Simulation summary

We ran r2SCAN+rVV10 with HSE06 band edges on the point defect V_Se in AgAlTeSe (I2_12_12_1) (under the most favorable growth conditions for the defect) and found that its defect formation enthalpy with the Fermi energy at midgap is 1.84 eV. When a MoIr3(10-11) slab (P6_3/mmc) (MoIr termination above 2 Ir) is calculated with r2SCAN, the directionally averaged tensile surface stress is 3.9 N/m. We ran r2SCAN on a SrPdGa3(110) slab (Cmcm) (Pd termination above Sr) and found that its directionally averaged tensile surface stress is 0.0 N/m. When the (Mg_Zn + Ag_Zn) complex in ZnO is calculated with HSE06 (remark: shallow levels aren't counted), the max. stable charge state is 1 e and the most negative thermodynamically stable charge state is -1 e. We ran HSE06 on the (121) surface of Sr3MgGe2 (Ibam) (ending in Sr over Sr, from the bulk band edges) and found that its E_vac − E_VBM is 2.32 eV. We ran r2SCAN on a Sc3HfAl8(10-11) slab (R3m) (a half layer of Al termination above Sc, 3 Al and Hf) and found that its work function is 3.91 eV. When the point defect N_O in calcio-olivine (Ca2SiO4) (4c position, (x, y, z) = (0.41, 0.25, 0.25), growth chemical potentials minimizing the defect's E_form) is calculated with r2SCAN with HSE06 band edges, the defect formation enthalpy with the Fermi energy at midgap is 2.05 eV. When the point defect V_B in ZnTi(BO3)2 (P2_1/c) (under the most favorable growth conditions for the defect) is calculated with r2SCAN with HSE06 band edges, the energy of formation for net charge +3 with the electron chemical potential at the VBM is 0.38 eV, the energy of formation for net charge +2 with the electron chemical potential at the VBM is 0.65 eV, the energy of formation for net charge +1 with the electron chemical potential at the VBM is 2.01 eV, the energy of formation for net charge 0 with the electron chemical potential at the VBM is 3.57 eV, the energy of formation for net charge -1 with the electron chemical potential at the VBM is 5.55 eV and the energy of formation for net charge -2 with the electron chemical potential at the VBM is 7.90 eV. We ran r2SCAN on a CaPdTeO6(0001) slab (P-31c) (a half layer of Ca termination above 3 O) and found that its outward shift δz of outer Ca atoms with respect to mid-slab is -0.52 angstrom. We ran r2SCAN+rVV10 with HSE06 band edges on the point defect V_Te in Bi3InTe6 (R3m) (3a site at x = 0, y = 0, z = 0.2, growth conditions giving the lowest defect formation energy) (remark: further charges may be stable) and found that its energy of formation for net charge +2 with the electron chemical potential at the VBM is 0.48 eV and its energy of formation for net charge 0 with the electron chemical potential at the VBM is 1.44 eV. We ran HSE06 on the (Sc_Hf + La_Hf) complex in ordered Hf0.5Zr0.5O2 (Pc) (atomically ordered alloy) (remark: the host may rearrange around La_Hf–Sc_Hf(+2); shallow levels aren't counted) and found that its max. stable charge state is 2 e. When the (101) surface of Bi2O3 (P-421c) (ending in Bi over O, from the bulk band edges) is calculated with r2SCAN, the E_vac − E_VBM is 5.18 eV. We ran r2SCAN on a rock-salt HfC(100) slab (Fm-3m) (HfC termination above HfC) and found that its surface energy γ is 1.86 J m⁻². Experimentally, HfC (phase not stated) has a mean surface energy of 1.825 J/m² (1773 K, multiphase equilibrium). We ran HSE06 on a Ca2CuZn2P3(10-12) slab (P6_3/mmc) (a half layer of Ca termination above Cu (out of CuP2), 2 P (out of CuP2), Zn, a half layer of Ca and Zn, from the bulk band edges) and found that its electron affinity χ is 1.95 eV. We ran HSE06 on a Ge2SiO6(110) slab (C2/c) (O termination above Ge, from the bulk band edges) and found that its electron affinity χ is 3.21 eV. We ran r2SCAN+rVV10 on the (101) surface of AgInSeS (I212121) (ending in Ag over S, from the bulk band edges) and found that its E_vac − E_VBM is 5.72 eV. We ran r2SCAN+rVV10 on a Tl2Sn2S3(100) slab (C2/c) (S termination above TlSn, from the bulk band edges) and found that its E_vac − E_VBM is 4.71 eV. We ran r2SCAN on a RbNaTiO3(010) slab (C2/c) (Rb termination above O) and found that its E − E_VBM of occupied surface states is 0.13 eV and its directionally averaged tensile surface stress is 0.5 N/m. We ran r2SCAN+rVV10 with HSE06 band edges on the point defect H_i in Pt2SnS6 (C2/m) and found that its unpaired-electron count n_unp at a net charge of +1 is 0.00, its unpaired-electron count n_unp at a net charge of 0 is 1 and its unpaired-electron count n_unp at a net charge of -1 is 0.00. When the point defect Nb_Zr in 1T-ZrS2 is calculated with r2SCAN+rVV10 with HSE06 band edges, the unpaired-electron count n_unp at a net charge of +1 is 0.00, the unpaired-electron count n_unp at a net charge of 0 is 1 and the unpaired-electron count n_unp at a net charge of -1 is 2. We ran r2SCAN+rVV10 on a neutral Te vacancy in Sc4Sb3Te (Cmmm) (Te-rich) and found that its E_form is 4.12 eV. When the point defect Fe_Ge in CdGeN2 (Pna2_1) is calculated with r2SCAN with HSE06 band edges (remark: further charges may be stable), the unpaired-electron count n_unp at a net charge of +2 is 2, the unpaired-electron count n_unp at a net charge of 0 is 4 and the unpaired-electron count n_unp at a net charge of -1 is 5. When GeTeSe (P2_1/m) is calculated with r2SCAN+rVV10, the monolayer thickness excluding van der Waals radii is 3.01 angstrom, the interlayer d-spacing of the bulk is 5.13 angstrom and the minimum interlayer atom–atom distance is 3.38 angstrom. We ran r2SCAN with HSE06 band edges on the point defect Al_Zn in ZnRhF5 (C2/c) (under the most favorable growth conditions for the defect) (remark: further charges may be stable) and found that its defect formation enthalpy with the Fermi energy at midgap is 0.91 eV. When a DyPdIn(11-20) slab (P-62m) (Dy termination above 3 Pd and, on the other side, 2 Dy termination above In) is calculated with r2SCAN, the surface energy averaged over both terminations is 1.35 J m⁻² and the mean tensile surface stress τ (in-plane average) is 0.4 N/m. When a Sc3Mg3Rh2(10-10) slab (P-62m) (a half layer of ScMg termination above Mg) is calculated with r2SCAN, the directionally averaged tensile surface stress is 0.3 N/m. When the (V_P + S_P) complex in InP is calculated with r2SCAN, the metastable double donor level (2+/1+) above E_v is 0.67 eV. We ran r2SCAN+rVV10 on InSbSe (Cm) and found that its interlayer d-spacing of the bulk is 6.65 angstrom and its minimum interlayer atom–atom distance is 3.50 angstrom. We ran r2SCAN+rVV10 on the (13-3) surface of Mg3Se2S (Cc) (ending in Mg3Se2S over Mg3Se2S, from the bulk band edges) and found that its electron affinity χ is 3.06 eV. We ran r2SCAN+rVV10 with HSE06 band edges on the point defect N_S in InGaS3 (Cmc2_1) (Wyck. 4a, frac. coords. 0 0.28 0.24) and found that its 300 K emission peak width (FWHM) for capture of a CBM electron by the 0 charge state is 0.36 eV. When the point defect V_Cu in LaBiCu2O2S2 (P4mm) (under the most favorable growth conditions for the defect) is calculated with r2SCAN with HSE06 band edges, the energy of formation for net charge 0 with the electron chemical potential at the VBM is 0.99 eV and the energy of formation for net charge -1 with the electron chemical potential at the VBM is 1.01 eV. When the point defect F_O in YSc3O6 (Ia-3) (under the most favorable growth conditions for the defect) is calculated with r2SCAN with HSE06 band edges (remark: further charges may be stable), the defect formation enthalpy with the Fermi energy at midgap is -1.35 eV.